DFT results

[PBEsol] Na5PO4Te in P4/nmm (remark: without LO-TO splitting): highest Γ-point phonon frequency = 1019 cm⁻¹
[PBEsol] Pt4CoAl5 in P4/mmm: K0 = 197 GPa
[SevenNet-0 (machine-learned potential)] BaAu3Ni2 in P6/mmm: enthalpy of formation = -0.24 eV per atom
[LDA] Ir3Co in I4/mmm, -2% uniaxial strain along [001] (remark: doubtful): strain energy Es = 7.800 meV per atom, uniaxial stress (tension positive) = -9.599 GPa
[HSE06] Pb2Si7C in R3m: average DOS within approximately ±0.2 eV of the Fermi level = 0.124 states/eV per atom
[LDA] TaFeIrNi in Pmmm: atomic volume = 12.6 Å3/atom
[PBEsol+DMFT] RhNi6Cu in P4/mmm: largest long-lived d-shell local moment in the paramagnetic state = 0.311 μB, maximum short-time (τ = 0) d-shell moment = 1.223 μB, quasiparticle mass enhancement 1/Z = 1.950
[PBEsol] TaTiMoPd in P4mm, +4.5% shear strain between [100] and [001]: average DOS within approximately ±0.2 eV of the Fermi level = 0.780 states/eV per atom, average Fermi velocity = 3.435 10⁵ m/s, strain energy Es = 6.131 meV per atom, τ_shear = 2.792 GPa
[HSE06+D3(BJ)] CS2 in Pnma (remark: doubtful: it includes the strain energy of another functional's geometry): enthalpy of formation = 0.27 eV per atom
[PET-OMat-S (machine-learned potential)] Ga2TeSe2 in P1: enthalpy of formation = -0.49 eV per atom
[HSE06+D3] BClBrI in P21/m: calculated energy gap = 4.54 eV
[r2SCAN] Ba2UMnO6 in Fm-3m: enthalpy of formation = -3.19 eV per atom